Simulation summary

Crystal & Symmetry & Case & Functional & Remark & Result \\
\hline
Au₄AgCu₂Sn₅ & P3m1, No. 156 & neutral Ag_Sn (site 5 of 5), 36-atom host supercell, chemical potentials taken from the elemental phases & LDA & doubtful: it includes the strain energy of another functional's geometry & defect formation enthalpy ΔHf 0.91 eV \\
RbLiSnBr₃Cl₃ & P1, No. 1 & - & r2SCAN50 & - & theoretical electronic band gap 6.33 eV \\